* TaFeNi2 [No. 123]: SCAN density of states within about 0.4 eV of the Fermi level 0.571 states/eV per atom, spin polarisation near the Fermi level -74.66 %, largest spin moment on one atom 1.652 μB
* Ti2Ge [No. 140]: MS2 (remark: doubtful: the average over energy may be far from the value at the Fermi level itself, and can even change the other way) density of states within about 0.4 eV of the Fermi level 0.597 states/eV per atom
* HfNbSi2C4 [Pm], 2 + 2 superlattice: HSE06 density of states within about 0.4 eV of the Fermi level 0.195 states/eV per atom
* NbMoIr2Co4 [No. 6], 1 + 1 superlattice: PBEsol density of states within about 0.4 eV of the Fermi level 0.866 states/eV per atom
* Sc2Rh4Ni2BC [No. 123], 1 + 1 superlattice: r2SCAN (remark: doubtful: the average over energy may be far from the value at the Fermi level itself, and can even change the other way) density of states within about 0.4 eV of the Fermi level 0.462 states/eV per atom
* Mg2TiVIr2Zn2 [Pmn21], 2 + 2 superlattice: PBEsol density of states within about 0.4 eV of the Fermi level 0.609 states/eV per atom
* ScHfRuCo [No. 99]: PBEsol density of states within about 0.4 eV of the Fermi level 0.451 states/eV per atom, spin polarisation near the Fermi level 2.26 %, largest spin moment on one atom 0.316 μB
* LaAg2AlIn [No. 123], 2 + 2 superlattice: r2SCAN density of states within about 0.4 eV of the Fermi level 0.582 states/eV per atom
* B2 IrAl: r2SCAN density of states within about 0.4 eV of the Fermi level 0.308 states/eV per atom
* L12 MnNi3: r2SCAN density of states within about 0.4 eV of the Fermi level 0.648 states/eV per atom, spin polarisation near the Fermi level -25.54 %, largest spin moment on one atom 3.621 μB, orbital moment of the most magnetic element 0.012 μB [lab value: ordered moment 3.18 μB (for Mn, ordered alloy, average Mn moment)]
* MnP-type platinum silicide: LAK density of states within about 0.4 eV of the Fermi level 0.226 states/eV per atom
* Ca2Pd4SnGeSi2 [P4mm], 1 + 1 superlattice: AM05 density of states within about 0.4 eV of the Fermi level 0.510 states/eV per atom
* TaPdPtNi [No. 123], 2 + 2 superlattice: r2SCAN density of states within about 0.4 eV of the Fermi level 0.443 states/eV per atom
* Co2AlSi2 [P-3m1]: HSEsol density of states within about 0.4 eV of the Fermi level 0.231 states/eV per atom
* ZrHfCrSe [No. 51], 2 + 2 superlattice: PBEsol density of states within about 0.4 eV of the Fermi level 0.885 states/eV per atom, spin polarisation near the Fermi level 20.03 %, largest spin moment on one atom 2.265 μB
* Y6ZnCdN2 [No. 123], 1 + 1 superlattice: PBEsol density of states within about 0.4 eV of the Fermi level 0.915 states/eV per atom
* TiTaRe2Mo2 [No. 6], 2 + 2 superlattice: TM density of states within about 0.4 eV of the Fermi level 1.050 states/eV per atom
* PdNiIn2Bi [No. 156]: mBEEF density of states within about 0.4 eV of the Fermi level 0.472 states/eV per atom
* TaNbS [No. 99], 1 + 1 superlattice: rev-vdW-DF2 density of states within about 0.4 eV of the Fermi level 0.550 states/eV per atom
* TiWCoAg [No. 6]: PBEsol density of states within about 0.4 eV of the Fermi level 0.769 states/eV per atom, highest zone-centre vibration of the computed cell 316.6 cm⁻¹
* ZrTiMn4 [F-43m]: PBEsol+SOC density of states within about 0.4 eV of the Fermi level 1.257 states/eV per atom, largest spin moment on one atom 0.693 μB, largest orbital moment on one atom, in size 0.007 μB
* CaPdAlGe [No. 160]: vdW-DF3-opt1 density of states within about 0.4 eV of the Fermi level 0.465 states/eV per atom
* Co4PdPtNi6 [No. 156], 1 + 1 superlattice: r2SCAN density of states within about 0.4 eV of the Fermi level 1.064 states/eV per atom, spin polarisation near the Fermi level -74.25 %, largest spin moment on one atom 2.098 μB
* ScIr3B2 [No. 191]: PBEsol density of states within about 0.4 eV of the Fermi level 0.414 states/eV per atom
* Sc4Ir2CoNi [R-3m], 2 + 2 superlattice: HSE06 density of states within about 0.4 eV of the Fermi level 0.378 states/eV per atom
* NiPdAl [No. 127], 1 + 1 superlattice: HSE06 density of states within about 0.4 eV of the Fermi level 0.319 states/eV per atom
* MoFeIr2 [No. 123]: optPBE-vdW density of states within about 0.4 eV of the Fermi level 0.904 states/eV per atom
* Ti4GeBCP [No. 187], 2 + 2 superlattice: LAK density of states within about 0.4 eV of the Fermi level 0.412 states/eV per atom
* FeIr4ZnGa2 [No. 123]: PBEsol density of states within about 0.4 eV of the Fermi level 0.426 states/eV per atom, spin polarisation near the Fermi level -27.38 %, largest spin moment on one atom 3.122 μB, orbital moment of the most magnetic element 0.068 μB, shear modulus (Hill average) 101.5 GPa, Young's modulus (Hill average) 268.4 GPa
* Ta6WIr5 [No. 65]: BEEF-vdW density of states within about 0.4 eV of the Fermi level 0.918 states/eV per atom
* Ca2Mn2SbAsH2 [No. 11], 2 + 2 superlattice: r2SCAN (remark: not the ground state) density of states within about 0.4 eV of the Fermi level 0.473 states/eV per atom, spin polarisation near the Fermi level 0.02 %, largest spin moment on one atom 3.307 μB
* VPd2 [No. 71]: vdW-DF-cx density of states within about 0.4 eV of the Fermi level 0.847 states/eV per atom